{"compound": "an isolated pair of neutral Ga and Tc atoms", "system": "lowest electronic state found, head-on collision, by centre-of-mass energy", "method": "scalar-relativistic LDA", "remark": "not checked against measurements", "distance of closest approach (at 1 eV) [Å]": 1.767, "distance of closest approach (at 3 eV) [Å]": 1.693, "distance of closest approach (at 10 eV) [Å]": 1.539, "distance of closest approach (at 30 eV) [Å]": 1.331, "distance of closest approach (at 100 eV) [Å]": 1.070, "distance of closest approach (at 300 eV) [Å]": 0.834}
{"compound": "orthorhombic dimolybdenum carbide", "space_group": "Pbcn", "method": "RPBE//rev-vdW-DF2", "remark": "not checked against measurements", "energy of formation [eV/atom]": -0.13, "experimental value": "formation enthalpy = -52.3 kJ/mol, or -0.181 eV/atom (orthorhombic, 298 K)"}
{"compound": "vacancy-compensated Ga-doped Pca2₁ ZrO₂, Ga on 6.25% of cation sites and vacancies on 1.56% of O sites", "system": "(001) film, 0% biaxial strain, one Zr₃₀Ga₂O₆₃ SQS", "method": "r2SCAN meta-GGA", "remark": "not checked against measurements", "theoretical band gap (counting any defect levels) [eV]": 4.05}
{"compound": "amorphous SiO2 with 4.1 OH per nm²", "system": "Ga atom (in a molecule with no bond to the surface; bonded to 3 C) of intact adsorbed GaEt3, coverage 0.69 per nm²", "method": "HSE06 ΔSCF on r2SCAN+rVV10 geometries", "remark": "its lab check passed, but had no case like this; one small patch, and a learned potential made the glass; the surface is metastable, as it has a lower form; its calibration, in a metal, may not carry over", "core-level Ga 2p3/2 binding energy (from the vacuum level of the adsorbate-free surface, calibrated to one measured line) [eV]": 1121.32}
{"compound": "bare InN(0001)-2×2 surface with In adatoms", "system": "reaction SiH4(g) → SiH3* + H* (dissociative adsorption; SiH3 goes to the In adatom and H to the In rest atom) at an adatom and the nearest rest atom (bare In and bare In), 1.30 nm² slab cell", "method": "r2SCAN+rVV10", "remark": "other bonds change too", "zero-point correction to the activation barrier (from the adsorbed state) [eV]": -0.07, "zero-point correction to the transition-state energy (relative to the separated reactants) [eV]": -0.05, "zero-point correction to the reaction energy (from the separated reactants to the product) [eV]": -0.04}
{"compound": "a free-standing (01-12) film of 8 cation layers cut from α (corundum, R-3c) Al2O3", "system": "indexed on a 4.8 × 4.8 × 13.0 Å cell, with 1 HF taken up on each face per 24 Å² cell", "method": "r2SCAN+rVV10", "remark": "not checked against measurements", "mean bond length in cation layer 1 (counted from the surface, mean of both faces) [Å]": 1.859, "mean bond length in cation layer 2 (counted from the surface, mean of both faces) [Å]": 1.904, "mean bond length in cation layer 3 (counted from the surface, mean of both faces) [Å]": 1.895, "mean bond length in cation layer 4 (counted from the surface, mean of both faces) [Å]": 1.899}
{"compound": "vacancy-compensated Ba-doped Pca2₁ HfO₂, Ba on 3.12% of cation sites and vacancies on 1.56% of O sites", "system": "(001) film biaxially strained by 0%, one Hf₃₁BaO₆₃ SQS, P reversal in 32 f.u., lowest path found, path unconstrained", "method": "r2SCAN meta-GGA", "remark": "not checked against measurements", "switching barrier [meV per formula unit]": 37.5}
{"compound": "thermal NiSi ALD with the precursor [Ni(tmeda)Cl₂] pulsed before the co-reactant SiH₂Cl₂ on the mixed Ni–Si termination of NiSi(111)", "system": "doses: 10 Pa for 2 s then 100 Pa for 10 s, with 5 s purges, tmeda: tetramethylethylenediamine", "method": "a mean-field microkinetic model on r2SCAN+rVV10//rev-vdW-DF2 (worse than guessing on published processes)", "remark": "this model missed its lab check; growth from the precursor alone may be false; the model has no sink for the precursor's carbon, so any that stays limits growth; some by-products' volatility is assumed; the precursor may be bound too weakly, as this method favours another spin; self-limited growth, off the film's composition", "net Ni growth per cycle (300 °C) [atoms/nm²]": 1.4, "net Si growth per cycle (300 °C) [atoms/nm²]": 0.71}
{"compound": "CH₂-bridged OSG (SiCOH) with CH₂ at 25% of the bridging sites (modeled as Si₃₂C₁₆O₄₈H₃₂)", "system": "reaction Si-O + H2O → Si-OH + H-O of one molecule with one Si-O bond, single typical site: bond length 1.63 Å, Si under attack with 4 O neighbors, departing O with 2 Si neighbors and a bond angle of 144°", "method": "PBE0-D3(BJ) on r2SCAN+rVV10 geometries", "remark": "barely checked against measurements; the glass is a bond-switching model; probably about 0.2 eV too low, to judge by coupled cluster on molecules", "transition-state energy (relative to the free gas and the empty glass) [eV]": 1.56, "activation barrier (from the molecule's lowest state beside the bond) [eV]": 1.96}
{"compound": "a Si dangling bond (backed by three Si) near the interface of HfSiO4 on Si(001)", "system": "0.6 Å into the Si from interface 1, the upper (001) face of Si against HfSiO4, total charge 0, reaction: Si• + H2 → Si-H + H", "method": "HSE06 hybrid DFT", "remark": "one path at one site in one model; the released atom ends up bonded, not free; this method missed its lab check", "forward barrier [eV]": 1.07}
{"compound": "Si–N bond cleavage by aqueous OH⁻ in the silicon nitride cluster model SiF₃-NH₂", "system": "1 M etchant, 3 more waters treated explicitly, associative channel", "method": "ωB97M-V/SMD//B3LYP-D4", "remark": "this method missed its lab check", "Gibbs energy of the reactant complex relative to the separated reactants (25 °C) [kJ/mol]": 33.8, "Gibbs energy of the first transition state relative to the separated reactants (Si-O forms, 25 °C) [kJ/mol]": 39.6, "Gibbs energy of the first intermediate relative to the separated reactants (adduct, 25 °C) [kJ/mol]": 13.3, "Gibbs energy of the second intermediate relative to the separated reactants (adduct, 25 °C) [kJ/mol]": -66.7, "Gibbs energy of the third transition state relative to the separated reactants (H transfer, 25 °C) [kJ/mol]": -27.5, "Gibbs energy of the third intermediate relative to the separated reactants (adduct, 25 °C) [kJ/mol]": -43.8}
{"compound": "the reaction CH3CH2OH* + O* → CH3CH2O* + OH* on Mo(110)", "method": "RPBE//rev-vdW-DF2", "activation barrier from the separately adsorbed reactants [eV]": 0.28}
{"compound": "antipolar Pbca phase of HfO₂ with Yb substituted on 6.25% of the cation sites and 1.56% of the O sites vacant for charge compensation", "system": "no applied stress, one SQS realization with cell contents Hf₃₀Yb₂O₆₃", "method": "HSE06 on r2SCAN+rVV10 geometries", "remark": "not checked against measurements; 4f levels left out", "highest filled level relative to the polar Pca21 phase's (aligned at the anions) [eV]": -0.10, "lowest empty level relative to the polar Pca21 phase's (aligned at the anions) [eV]": 0.00}
{"compound": "bixbyite In2O3", "space_group": "Ia-3", "system": "Ga on In's site next to N on O's site, charge -1, on the In site with 6 O at 2.18 Å", "method": "r2SCAN meta-GGA", "Bader charge of O (one atom 2.2 Å from the defect's centre) [e]": -1.29, "Bader charge of O (one atom 2.3 Å from the defect's centre) [e]": -1.30, "Bader charge of O (mean over 2 atoms 2.5 Å from the defect's centre) [e]": -1.29, "Bader charge of In (mean over 2 atoms 2.6 Å from the defect's centre) [e]": 1.86, "Bader charge of In (one atom 2.8 Å from the defect's centre) [e]": 1.85, "Bader charge of O (one atom 3.1 Å from the defect's centre) [e]": -1.29}
{"compound": "rock-salt MgO with 1 Ba for Mg in 16 formula units", "system": "stress-free, space group Im-3m, pseudocubic axes a ≤ b ≤ c", "method": "DFT (PBEsol)", "remark": "the same calculation in r2SCAN+rVV10 missed its lab check", "soft-mode frequency along a [cm-1]": 101, "soft-mode frequency along b [cm-1]": 101, "soft-mode frequency along c [cm-1]": 101, "soft-mode share of the ionic permittivity along a": 0.39, "soft-mode share of the ionic permittivity along b": 0.39, "soft-mode share of the ionic permittivity along c": 0.39}
{"compound": "hydroxylated monoclinic ZrO2(-111), with 4.5 bridging OH per nm²", "system": "MoCl5 adsorbed on a full inhibitor layer of (dimethylamino)trimethylsilane (bound by SiMe3(NMe2) + H* → SiC3H9* + C2H7N; 3.0 per nm²), 1.33 nm² cell", "method": "optB88-vdW//r2SCAN+rVV10", "remark": "not checked against measurements", "molecular adsorption energy (negative if bound) [eV]": -0.55}